Computed values

formula & system & theory & remark & energy of the substitutional S above the most stable state of S there [eV] & energy of the S interstitial or interstitialcy above the most stable state of S there [eV] \\
\hline
S diffusion along the coincidence interface of Ir(111) with N-terminated wurtzite AlN(000-1) & domain-matched at 4:3 surface unit cells, 30° twist, AlN carrying strains of 1% and 1% & DFT (PBEsol) & the same calculation in r2SCAN missed its lab check; an idealized interface & 0.67 & 0.00 \\